DFT results

Formula	Symmetry	System	Method	Work function [eV]
LiCu	Pm-3m	(111) surface	r²SCAN+rVV10	3.40
Ac2OsSiAs(001) surface	P4/nmm	-	r2SCAN meta-GGA	2.20
ThCr2Si2-type BaPd2As2(112) surface	-	-	r2SCAN meta-GGA	3.53
CoSbTe(001) surface	P21/c	no spin	r²SCAN+rVV10	4.69